Calculated properties

Zr5NiSb3 (P63/mcm), r2SCAN structure | r2SCAN + spin-orbit coupling | ballistic-limit conductance per cross-sectional area, current crossing the (0001) plane: 0.605 ×10¹⁵ S/m² | ballistic-limit conductance per cross-sectional area, current crossing the (10-10) plane: 0.258 ×10¹⁵ S/m² | ballistic-limit conductance per cross-sectional area, current crossing the (11-20) plane: 0.260 ×10¹⁵ S/m² | ballistic-limit conductance per cross-sectional area, current crossing the (10-11) plane: 0.516 ×10¹⁵ S/m²
surface obtained from bare amorphous InGaZnO<sub>4</sub> by removing 1.7 O per nm² and filling the vacated sites with S, 1.16 nm² supercell | rev-vdW-DF2//r2SCAN+rVV10 (remark: one patch of a glass that a learned potential made) | surface-modification-induced change in vacuum level relative to the electrostatic potential at the slab center: 0.04 eV
amorphous SiO2 with 4.1 OH per nm², (2,4-dimethylpentadienyl)(ethylcyclopentadienyl)ruthenium adsorbed, 1.45 nm² cell | optB88-vdW//r2SCAN+rVV10 (remark: not checked against measurements; one patch of a glass that a learned potential made; the slab has a lower form) | energy of molecular adsorption, with negative values meaning bound: -1.44 eV
gaseous ZrF(NMe2)2⁻, singlet, anion of: bis(dimethylamido)fluorozirconium | B2GP-PLYP-D3(BJ)//ωB97X-D3(BJ) | relative electronic energy of the triplet (singlet = 0): 0.67 eV
elementary step AlClI* + * → AlI* + Cl* on Al<sub>3</sub>Ta(110) with Al termination | rev-vdW-DF2 | breaking Al-Cl bond distance at the TS: 3.32 angstrom | abs(ν<sub>imag</sub>) at the TS, rigid slab: 71 cm-1 | zero-point energy contribution to the forward activation barrier: -0.01 eV
the aqueous cleavage of the Si-Si bond of SiH2(SiH3)-SiH3 (a cluster model of silicon) by HF2⁻ with NH4⁺, 3 further explicit waters, etchant at 1 mol/L, its parts already together, associative path | ωB97M-V/SMD//B3LYP-D4 (remark: this method missed its lab check) | ΔG‡(25 °C, largest rise from reactants or any earlier minimum): 101.5 kJ/mol | log10 of the Eyring rate constant per bond (s⁻¹) at 25 °C and 1 M preassociated etchant: -5.0
Mo(C<sub>6</sub>H<sub>6</sub>)(CO)<sub>2</sub> on O-precovered Mo(110) (11.4 O/nm²), supercell area of 1.75 nm² | rev-vdW-DF2 (remark: this method missed its lab check on clean surfaces; the layer rearranges into a higher form than its reference, and a lower one may exist; the layer has a lower arrangement that the search missed) | reaction energy to form it from solid molybdenum and gaseous CH<sub>4</sub>, H<sub>2</sub>O and H<sub>2</sub>: 7.81 eV | change in adsorption energy relative to the clean surface (positive = weaker binding): 1.87 eV
gaseous AlCl(NHMe), name: chloro(methylamido)aluminium | ωB97X-D3(BJ) | Hirshfeld partial charge on aluminum: 0.40 e | Hirshfeld partial charge on chlorine: -0.23 e | Hirshfeld charge on the methylamido ligand: -0.17 e | Hirshfeld spin density on Al: 0.83 | Hirshfeld spin density on Cl: 0.09 | Hirshfeld spin population on the methylamido ligand: 0.08